Calculated properties

Within RPBE//rev-vdW-DF2, Al(CH3)Br* dissociation to Al(CH3)* + Br* on the (110) face of the γ phase of TiAl, Al-terminated is found to have an activation barrier from the adsorbed reactant of 0.09 eV.

CH3CHNC(CH3)NC(CH2)CH3(ads) → CH3C(CH2)NC(CH3)NCCH3(ads) + H(ads) on Ni-terminated δ-Ni2Si(100) (axes b < a < c) was studied in rev-vdW-DF2 (remark: this method missed its lab check), where its activation barrier from the adsorbed reactant equals 1.02 eV and its energy of the transition state relative to the gas-phase reactant equals -2.10 eV.

Within rev-vdW-DF2, the reaction cyclo[C(C(C)(CH))CHCHCCHCH]* → CHCHC(C(C)(CH))CHCHC* on Ru(10-11) (remark: this method missed its lab check) is found to have an activation barrier from the adsorbed reactant of 1.03 eV.

Within optB88-vdW//rev-vdW-DF2, MoO2NBr* → MoO2N* + Br* on the Mo/N-terminated β-Mo2N(001) surface (remark: the same calculation in rev-vdW-DF2 missed its lab check) is found to have an activation barrier from the adsorbed reactant of 0.02 eV.